Simulation summary

According to DFT-r2SCAN, CaRh2O4 (space group Pnma) (at 300 K) has a median free path ℓ of the phonons that carry heat of 45 nm, a median phonon group velocity (heat-carrying modes) of 3.7 km s⁻¹ and a median heat-carrier lifetime of 10 ps. According to DFT-r2SCAN, Ga2ZnGeN4 (space group I-42m) (at 600 K) has a median free path ℓ of the phonons that carry heat of 120 nm, a median phonon group velocity (heat-carrying modes) of 4.2 km s⁻¹ and a median heat-carrier lifetime of 26 ps. According to DFT-r2SCAN, beta-SbO2 (space group C2/c) (at 600 K) has a median free path ℓ of the phonons that carry heat of 27 nm, a median phonon group velocity (heat-carrying modes) of 3.0 km s⁻¹ and a median heat-carrier lifetime of 8.6 ps. According to DFT-r2SCAN, Sc4YLa3O12 (space group Pm) (at 300 K) has a median free path ℓ of the phonons that carry heat of 63 nm, a median phonon group velocity (heat-carrying modes) of 3.5 km s⁻¹ and a median heat-carrier lifetime of 16 ps. According to DFT-r2SCAN, TiPdO4 (space group Cmmm) (at 600 K) has a median free path ℓ of the phonons that carry heat of 9.8 nm, a median phonon group velocity (heat-carrying modes) of 4.1 km s⁻¹ and a median heat-carrier lifetime of 2.2 ps. At the r²SCAN+U level, VZr2Ba3O9 (space group C2/m) (at 300 K) shows a median free path ℓ of the phonons that carry heat of 11 nm, a median phonon group velocity (heat-carrying modes) of 2.9 km s⁻¹ and a median heat-carrier lifetime of 5.2 ps. According to r²SCAN+U, Mn3As2O8 (space group P2_1/c) (at 300 K) has a median free path ℓ of the phonons that carry heat of 3.0 nm, a median phonon group velocity (heat-carrying modes) of 2.3 km s⁻¹ and a median heat-carrier lifetime of 1.5 ps. At the DFT-r2SCAN level, VLa4OSe6 (space group P6_3mc) (at 600 K) shows a median free path ℓ of the phonons that carry heat of 2.5 nm, a median phonon group velocity (heat-carrying modes) of 1.4 km s⁻¹ and a median heat-carrier lifetime of 1.9 ps. According to DFT-r2SCAN, Ca3P4 (space group Fdd2) (at 300 K) has a median free path ℓ of the phonons that carry heat of 30 nm, a median phonon group velocity (heat-carrying modes) of 3.4 km s⁻¹ and a median heat-carrier lifetime of 8.3 ps. According to r²SCAN+rVV10, CuGdBaSe3 (space group Cmcm) (at 600 K) has a median free path ℓ of the phonons that carry heat of 10 nm, a median phonon group velocity (heat-carrying modes) of 1.8 km s⁻¹ and a median heat-carrier lifetime of 5.7 ps. According to DFT-r2SCAN, HfZrRh2Sb2 (space group R3m) (at 600 K) has a median free path ℓ of the phonons that carry heat of 25 nm, a median phonon group velocity (heat-carrying modes) of 2.5 km s⁻¹ and a median heat-carrier lifetime of 8.7 ps. At the r²SCAN+U level, Ni2Rb2TeO6 (space group C2/m) (at 600 K) shows a median free path ℓ of the phonons that carry heat of 4.0 nm, a median phonon group velocity (heat-carrying modes) of 2.6 km s⁻¹ and a median heat-carrier lifetime of 1.3 ps. At the r²SCAN+rVV10 level, 1T-SiTe2 (space group P-3m1) (at 300 K) shows a median free path ℓ of the phonons that carry heat of 29 nm, a median phonon group velocity (heat-carrying modes) of 2.0 km s⁻¹ and a median heat-carrier lifetime of 13 ps. At the DFT-r2SCAN level, GaInZnSe2S2 (space group C2) (at 600 K) shows a median free path ℓ of the phonons that carry heat of 56 nm, a median phonon group velocity (heat-carrying modes) of 2.2 km s⁻¹ and a median heat-carrier lifetime of 21 ps. At the DFT-r2SCAN level, Ni4Zr3Sb2As2 (space group I-42m) (at 300 K) shows a median free path ℓ of the phonons that carry heat of 47 nm, a median phonon group velocity (heat-carrying modes) of 2.8 km s⁻¹ and a median heat-carrier lifetime of 14 ps. At the DFT-r2SCAN level, B8O (space group Cm) (at 600 K) shows a median free path ℓ of the phonons that carry heat of 100 nm, a median phonon group velocity (heat-carrying modes) of 8.1 km s⁻¹ and a median heat-carrier lifetime of 12 ps. According to DFT-r2SCAN, Gd6WO12 (space group R-3) (at 300 K) has a median free path ℓ of the phonons that carry heat of 46 nm, a median phonon group velocity (heat-carrying modes) of 2.7 km s⁻¹ and a median heat-carrier lifetime of 14 ps. At the DFT-r2SCAN level, CrN (space group P6_3/mmc) (at 300 K) shows a median free path ℓ of the phonons that carry heat of 160 nm, a median phonon group velocity (heat-carrying modes) of 5.0 km s⁻¹ and a median heat-carrier lifetime of 29 ps. According to DFT-r2SCAN, NbScO4 (space group C2/m) (at 300 K) has a median free path ℓ of the phonons that carry heat of 41 nm, a median phonon group velocity (heat-carrying modes) of 3.5 km s⁻¹ and a median heat-carrier lifetime of 8.5 ps. According to r²SCAN+U, Mg4VO5 (space group I4/m) (at 600 K) has a median free path ℓ of the phonons that carry heat of 25 nm, a median phonon group velocity (heat-carrying modes) of 5.4 km s⁻¹ and a median heat-carrier lifetime of 4.3 ps. According to r²SCAN+U, ZnNiF6 (space group R-3) (at 600 K) has a median free path ℓ of the phonons that carry heat of 10 nm, a median phonon group velocity (heat-carrying modes) of 3.2 km s⁻¹ and a median heat-carrier lifetime of 3.3 ps. According to DFT-r2SCAN, ZrSr4N4 (space group P-1) (at 300 K) has a median free path ℓ of the phonons that carry heat of 34 nm, a median phonon group velocity (heat-carrying modes) of 2.7 km s⁻¹ and a median heat-carrier lifetime of 11 ps. According to DFT-r2SCAN, MgBaO2 (space group P3_121) (at 600 K) has a median free path ℓ of the phonons that carry heat of 29 nm, a median phonon group velocity (heat-carrying modes) of 2.7 km s⁻¹ and a median heat-carrier lifetime of 10 ps. According to DFT-r2SCAN, RhAs2 (space group P21/c) (at 300 K) has a median free path ℓ of the phonons that carry heat of 81 nm, a median phonon group velocity (heat-carrying modes) of 2.8 km s⁻¹ and a median heat-carrier lifetime of 27 ps.